Simulation summary

| Formula | Space group | Case | Theory | Remark | Electron work function [eV] |
|---|---|---|---|---|---|
| LaRhNiSnAs(100) surface | P4/nmm | 12.8 Å slab | HSE06 hybrid DFT | - | 3.91 |
| BaMnPF(100) surface | P4/nmm | 7.9 Å slab | r2SCAN meta-GGA | - | 2.84 |
| Ca2Pd2Cu(100) surface | Fdd2 | 7.2 Å slab | HSE06 hybrid DFT | - | 3.26 |
| Y2Ni2Sn(010) surface | Immm | 11.1 Å slab | HSE12 | - | 3.62 |
| Rh2Sn(110) surface | Pnma | 6.7 Å slab | HSE06 hybrid DFT | - | 4.36 |
| Sc2Al3Ge2 | - | (100)-oriented film, thickness: approx. 10 Å, indexing: ordered cell, substitution: Ga for outermost Al | DFT-LDA | - | 4.23 |
| In3Ga2Sn2(100) surface | C2/m | 10.2 Å slab | r2SCAN meta-GGA | - | 4.03 |
| ScNi3Ga2(10-10) surface | P6_3/mmc | 10.5 Å slab | HSE06 hybrid DFT | - | 4.39 |
| AuIn(10-10) surface | P6_3/mmc | 14.9 Å slab | optB86b-vdW | - | 4.10 |
| Pt4Ni(110) surface | I4/m | 8.6 Å slab | HSE06 hybrid DFT | doubtful | 5.31 |
| Ir3Ni(110) surface | P4/mmm | 7.6 Å slab | r2SCAN+rVV10 | - | 5.57 |
| Ag3Cu4(010) surface | Cm | 4.1 Å slab | r2SCAN meta-GGA | - | 4.24 |
| RuIr5 | P4/mmm | (110) surface, 7.6 Å film | r2SCAN+SOC | - | 5.50 |
| WReSe4 | Pmmn | ultrathin sheet, 1 ML | optB86b-vdW | - | 4.43 |
| RhNi4Cu4(110) surface | I4/mmm | 10.7 Å slab | HSE06 hybrid DFT | doubtful | 4.16 |
| Nb2MoCo(110) surface | Fm-3m | 4.4 Å slab | HISS | doubtful | 4.46 |